DFT results

[r2SCAN+rVV10] isolated Sb atom on F–Si(111) with one F bonded to every outermost Si atom (remark: the adatom is metastable, as it's lower once it enters or rearranges the surface; an idealized termination): shortest distance to an F atom at the most stable adsorption site = 3.62 Å, had at the global-minimum site (zero at the clean surface's outermost atom) = 2.82 Å, Bader charge at the most stable site = 0.06 e, absolute Hirshfeld spin moment of the adatom at its most stable site = 2.88 Bohr magnetons